crystal & space group & system & theory & computed bandgap [eV] & expt. \\
\hline
TiW2Mn & P4/nmm & +1.2% biaxial strain in the (001) plane & PBEsol+DMFT & 0.00 & - \\
NiRe₅ & P4/mmm & - & LDA & 0.00 & - \\
Sb₂O₃ & P6₃mc & at 12 GPa & B1WC & 1.56 & Sb2O3 (senarmontite, Fd-3m) at ambient pressure: band gap = 4.2 eV \\
SnCrS₂ & R3̄m & spins up-up-down & optPBE-vdW & 0.00 & - \\
SbInPAs & R3m & - & SCAN & 0.00 & - \\
Cr₇Te₈ & C2/m & - & HSE06 & 0.00 & - \\
In₂Si₂O₇ & Fd3̄m & - & HSE06 & 3.78 & - \\
C₄F₆ & R3̄m & - & HSE06+D3(BJ) & 7.66 & - \\